DFT results

amorphous Al0.7Ta0.3O1.54N0.17/4H-SiC
functional: r2SCAN with hybrid band edges
remark: a learned potential made the glass
valence band offset (barrier for holes from the semiconductor into the insulator): 2.303 eV

Sr3Nb/amorphous alumina
functional: r2SCAN with HSE06 band edges
remark: a learned potential made the glass; doubtful
EF − Ev at the interface: 5.077 eV